Simulation summary

hybrid DFT (HSE06) predicts that O interstitial in amorphous InGaZnO₄ (cooling rate 270 K/ps) (at a site where it rests at charge 0 as a peroxide ion, with O bonded to Ga at 1.84 Å, Zn at 2.01 Å, and O bonded to In at 2.13 Å, Fermi level at the conduction band minimum, against ½O2) (remark: a learned potential made the glass; not checked against measurements, and a related check on crystals missed; one site in one model) has an E^f (q = 0) of 1.08 eV and an E^f (q = -2) of -0.90 eV.
hybrid DFT (HSE06) gives a vacant Si site near the SiO₂/Si(001) interface (structural model 3) (3.3 Å inside the Si as measured from interface 2, site with 4 bonds to Si, EF = 0 (VBM of Si), relative to elemental Si) (remark: one site in one model; a nearby site is lower; a lower state of another sort isn't counted; includes a wider rearrangement of the stack; the defect moves or rebonds away from this site; not checked against measurements) a defect formation energy E_f for q = 0 of 3.35 eV.
r²SCAN+rVV10//rev-vdW-DF2 gives CCHCHCC on Ru(10-15) (remark: the same calculation in rev-vdW-DF2 missed its lab check) an E_form using CH₄ gas and H₂ gas as references of 4.77 eV.
RPBE//rev-vdW-DF2 gives CHC(CF₃)O on Ir(211) (remark: the same calculation in rev-vdW-DF2 missed its lab check) a formation energy with CH₄(g), H₂O(g), HF(g) and H₂(g) as reference species of 5.62 eV.
r²SCAN+rVV10//rev-vdW-DF2 gives SiF₂CH₃ adsorbed on the Co/Si termination of CoSi(100) (remark: the same calculation in rev-vdW-DF2 missed its lab check; the slab's lower magnetic state isn't used) a formation energy with CH₄(g), SiH₄(g), HF(g) and H₂(g) as reference species of -3.58 eV.
HISS gives O at an interstitial site in amorphous In-Ga-Zn oxide (In:Ga:Zn = 1:2:1 at. ratio) (at a site where it rests at charge 0 as a peroxide ion, with O bonded to Zn at 2.04 Å, Zn at 2.04 Å, Zn at 2.05 Å, and O bonded to Ga at 2.01 Å, In at 2.20 Å, Fermi level at the conduction band minimum, against ½O2) (remark: a learned potential made the glass; not checked against measurements, and a related check on crystals missed; a single hole may be bound too weakly; one site in one model) an E^f (q = -1) of -0.53 eV.
r²SCAN+rVV10//rev-vdW-DF2 gives CCHCHCCHCHCHCO adsorbed on Rh(211) (remark: the same calculation in rev-vdW-DF2 missed its lab check; the slab's lower magnetic state isn't used) an energy of formation from CH₄(g), H₂O(g) and H₂(g) of 8.32 eV.
rev-vdW-DF2 predicts that dmap adsorbed on Ni/Si-terminated NiSi(010) (axes b < a < c) (dmap: 1-dimethylamino-2-propoxide) (remark: this method missed its lab check) has a formation energy with CH₄(g), H₂O(g), NH₃(g) and H₂(g) as reference species of 2.33 eV.
RPBE//rev-vdW-DF2 predicts that WO(C₂H₅)Cl₃ on W(110) (remark: the same calculation in rev-vdW-DF2 missed its lab check; some starts fell apart, so it may be short-lived) has a formation energy relative to W(s), CH₄(g), HCl(g), H₂O(g) and H₂(g) of -1.28 eV.
DFT (r2SCAN) predicts that oxygen interstitial defect in a-In-Ga-O, In/Ga = 1/2 (at a site where it rests at charge 0 as a peroxide ion, with O bonded to Ga at 1.82 Å, and O bonded to Ga at 1.81 Å, Ga at 2.22 Å, Fermi level at the conduction band minimum, against ½O2) (remark: a learned potential made the glass; not checked against measurements, and a related check on crystals missed; a single hole may be bound too weakly; one site in one model; includes a lasting rearrangement of the glass; a lower form of another sort isn't counted; the holes would rather be in the valence band) has an E^f (q = -1) of 0.24 eV.
rev-vdW-DF2 gives CH₂CCHC(CH₂)O on Mo(110) (remark: this method missed its lab check) an energy of formation from CH₄(g), H₂O(g) and H₂(g) of 2.97 eV.
RPBE//rev-vdW-DF2 predicts that CCN adsorbed on Al-terminated RuAl(100) (remark: the same calculation in rev-vdW-DF2 missed its lab check) has an energy of formation from CH₄(g), NH₃(g) and H₂(g) of 4.41 eV.
r²SCAN+rVV10//rev-vdW-DF2 predicts that CH2CCCHCHC adsorbed on Al/Ir-terminated IrAl(110) (remark: the same calculation in rev-vdW-DF2 missed its lab check) has an E_form using CH₄ gas and H₂ gas as references of 7.95 eV.
RPBE//rev-vdW-DF2 predicts that the SiH₃SiHSiH₃ adsorbate on a Mo/Si-terminated (110) slab of tetragonal MoSi₂ (remark: the same calculation in rev-vdW-DF2 missed its lab check; an adsorbate has partly split; some starts fell apart, so it may be short-lived) has an E_form using SiH₄ gas and H₂ gas as references of -1.58 eV.
RPBE//rev-vdW-DF2 predicts that CH₃C(CH₂)NC(CH₃)N adsorbed on the Al/Ni termination of NiAl(110) (remark: the same calculation in rev-vdW-DF2 missed its lab check) has an energy of formation from CH₄(g), NH₃(g) and H₂(g) of 6.97 eV.
rev-vdW-DF2 predicts that Al(N(CH₃)₂)Cl/CoAl(110) (Al/Co termination) (remark: this method missed its lab check) has a formation energy relative to Al(s), CH₄(g), NH₃(g), HCl(g) and H₂(g) of -1.59 eV.
DFT (r2SCAN) predicts that Ta monovacancy in a-Ru₃₇Ta₃₇N₂₆ (mean value over the sites sampled) (remark: not checked against measurements; a learned potential made the glass; only 2 sites gave a value; sites were chosen for an easy hop of the host's atom) has an E_vac^f (reference: elemental bulk Ta) of 2.46 eV.
r²SCAN+rVV10//rev-vdW-DF2 gives Cp adsorbed on N-terminated ε-TaN(10-11) (remark: the same calculation in rev-vdW-DF2 missed its lab check) an E_form using CH₄ gas and H₂ gas as references of 4.08 eV.
DD-PBE0 gives O at an interstitial site in amorphous In-Ga-Zn oxide (In:Ga:Zn = 1:1:2 at. ratio) (EF = Ec, μ = ½E(O₂), O_a–O_b peroxo species when q = 0, r(O_a–Ga) = 1.94 Å, r(O_a–Zn) = 1.98, 2.24 Å, r(O_b–Zn) = 2.09, 2.22 Å) (remark: a learned potential made the glass; not checked against measurements, and a related check on crystals missed; a single hole may be bound too weakly; one site in one model) an E^f (q = -1) of -0.22 eV.
optB88-vdW//rev-vdW-DF2 predicts that CH₃CH on Co(0001) (remark: the same calculation in rev-vdW-DF2 missed its lab check) has an E_form using CH₄ gas and H₂ gas as references of 1.43 eV.